Calculated properties

Neutral Sb_{i} in InGaAlSb3 (space group #8) (36-atom cell) was studied in DFT-HSE06 (remark: doubtful), where its net spin magnetisation per cell equals 0.500 μ_B and its maximum site-projected spin moment equals 0.057 μ_B.

Within AM05, a neutral N interstitial in beta-Ge3N4 (space group P63/m) (42-atom cell) is found to have a net spin magnetisation per cell of 1 μ_B and a maximum site-projected spin moment of 0.767 μ_B.

Sb_{S} (site 2 of 2) in SnPtS2Se2 (space group #156) (1 in 8) was studied in BLYP (remark: doubtful), where its net spin magnetisation per cell equals 0.181 μ_B and its maximum site-projected spin moment equals 0.018 μ_B.

Within DFT (LDA), neutral N_{i} in GaAl2N3 (space group #164) (24-atom cell) is found to have a net spin magnetisation per cell of 1 μ_B and a maximum site-projected spin moment of 0.115 μ_B.

Neutral F_{i} in AgCrSe2 (space group #160) (under +1% of biaxial strain in the (0001) plane, 28-atom cell) was studied in DFT-r2SCAN, where its net spin magnetisation per cell equals 20 μ_B and its maximum site-projected spin moment equals 2.959 μ_B.

Within AM05, neutral Va_{As} (site 3 of 3) in Al2PAs (space group #156) (48-atom cell) (remark: doubtful: the moment doesn't fit the electron count, so bands are partly filled on this k-mesh) is found to have a net spin magnetisation per cell of 0.778 μ_B and a maximum site-projected spin moment of 0.055 μ_B.

N_{O} in HgPbO3 (space group #167) (16.7% N) was studied in DFT-PBEsol, where its net spin magnetisation per cell equals 1.01 μ_B and its maximum site-projected spin moment equals 0.613 μ_B.

Within DFT-PBE, Mn substituting for Cu in stannite Cu2HgSnSe4 (space group I-42m) (25% Mn) (remark: doubtful: the moment doesn't fit the electron count, so bands are partly filled on this k-mesh) is found to have a net spin magnetisation per cell of 4.313 μ_B and a maximum site-projected spin moment of 3.978 μ_B.

Neutral Va_{N} in zinc-blende GaN (32-atom cell) was studied in DFT-PBEsol (remark: doubtful), where its net spin magnetisation per cell equals 0.400 μ_B and its maximum site-projected spin moment equals 0.027 μ_B.

Neutral H_{i} in Mg4AlNbO8 (space group #82) (28-atom cell) was studied in DFT-PBE, where its net spin magnetisation per cell equals 0.926 μ_B.

Within DFT-PBEsol, a neutral As vacancy (next to 1 Ga and 3 In) in InGaAsSb (space group P3m1) (32-atom cell) (remark: doubtful) is found to have a net spin magnetisation per cell of 0.002 μ_B and a maximum site-projected spin moment of 0.000 μ_B.

Bi_{Sn} in dolomite-type SrB2SnO6 (1 in 4) was studied in DFT-PBE, where its net spin magnetisation per cell equals 1 μ_B and its maximum site-projected spin moment equals 0.109 μ_B.